DFT results

Hg [P6/mmm], (11-20) surface, 8.4 Å film
functional: DFT-PBE
remark: doubtful
electronic density of states near the Fermi level (within about 0.2 eV): 0.116 states/eV per atom

TiO2-II [Pbcn], (001) surface, 7.3 Å film
functional: Buckingham (force field)
surface energy: 1.89 J m⁻²
experiment: TiO2 (rutile, P42/mnm): mean surface energy 2.2 J/m² (anhydrous surface)

monoclinic Ga₆PAs₂Sb₃ [Pm], neutral V_Sb center (site 2 of 3), 24 atoms/cell
functional: DFT-PBE
remark: doubtful
net spin magnetisation per cell: 0.004 μB
largest atomic spin magnetic moment: 0.001 μB

Zn5SSe4 [I-4m2], (100) surface, 5.9 Å film
functional: DFT-PBEsol
CBM depth below vacuum: 3.74 eV

trigonal GaInAsSb (112̄0) [P3m1], 6.6 Å slab
functional: DFT-PBEsol
remark: doubtful: it includes the strain energy of another functional's geometry
surface energy: 0.52 J m⁻²

PdAgCuIn [P3m1], (11-20) surface, 7.6 Å film
functional: DFT-PBE
mean nearest-neighbour (NN) spacing: 2.626 Å
extent of the slab's atomic coordinates along the surface normal: 6.935 Å
minimum nearest-neighbour distance: 2.456 Å

tetragonal ZnCdO₂ [P4/mmm]
functional: DFT-PBEsol
atomic volume: 11.5 Å³ per atom

tetragonal TiWO₄ (001) [P4̄2₁m], 11.6 Å slab
functional: DFT (r2SCAN)
surface energy: 1.70 J m⁻²